Simulation summary

Au3SnBi3 (R-3) was studied in r2SCAN+rVV10, where its width of hyperbolic range equals 0.00 eV and its mean interband ε2 from 800 to 2500 nm equals 61. Y6Sb3PSe2 (C2/m) was studied in r2SCAN+rVV10, where its width of hyperbolic range equals 0.00 eV and its mean interband ε2 from 800 to 2500 nm equals 3.4.